Calculated properties

HSE06 gives Ba₂GeO₄ (barium orthogermanate) [Fddd] a volume of 18.5 A^3/atom.
r2SCAN gives Al₄BNAs₄ [R3m] a volume of 18.3 A^3/atom.
HSE06 gives BaPtPb₃ [I4mm] a volume of 29.9 A^3/atom.
HSE06 predicts that Lu₂Mn₃NiGa₄ [C222] (remark: not the ground state; doubtful) has a volume of 18.2 A^3/atom.
PBEsol gives CoRh₂Ni [I4̄m2] a volume of 12.0 A^3/atom.
HSE06 gives Mg3ZnSe4 [I-42m] a volume of 25.6 A^3/atom.
r²SCAN+D3(BJ)-ATM predicts that LiIrTe₂ [P3̄m1] has a volume of 21.4 A^3/atom.
LDA predicts that ZrSe5 [Cmcm] (-2.4% uniaxial strain along [001]) has a volume of 24.6 A^3/atom.
PBEsol gives Y₃AlSb₄ [R3m] a volume of 37.2 A^3/atom.
PET-OMat-S+D3(BJ) (machine-learned potential) predicts that GaOCl (gallium oxychloride) [P2₁/m] has a volume of 19.0 A^3/atom.
r²SCAN+SOC predicts that Nb₆CN₂ [P312] has a volume of 13.6 A^3/atom.
HSE06+D3(BJ) predicts that TaOBr₂I [C2/m] has a volume of 26.8 A^3/atom.
r²SCAN+rVV10 gives Y5ScWO12 [P1] a volume of 13.1 A^3/atom.
r2SCAN gives TaTiC [Pmmn] a volume of 13.4 A^3/atom.
r2SCAN predicts that Ca₂CdSbBi [Cmc2₁] has a volume of 30.5 A^3/atom.
HSE06 gives ScTaAu₈ [P4/m] a volume of 17.4 A^3/atom.